First-principles data

An O atom (neighbours Ga at 1.86 Å (which has 4 O), Zn at 1.99 Å (5 O), Zn at 2.06 Å (5 O), In at 2.34 Å (6 O)) in amorphous InGaZnO$_{4}$ with a low mass density of 5.24 g cm⁻³ (pristine, quenched model 5, 1 eV broadening, energies calibrated against the measured ZnO peak) was studied in r2SCAN with a full core hole (remark: such values missed their lab check; a learned potential made the glass), where its O K-edge absorption threshold (taken at a cross-section of 0.25 Mb) equals 532.20 eV, its centre of gravity of the oxygen K-edge X-ray absorption spectrum over 528–548 eV equals 538.56 eV, its oxygen K-edge absorption peak energy (1st of 2 peaks) equals 534.6 eV and its O K-edge NEXAFS peak energy (2nd peak out of 2) equals 538.5 eV.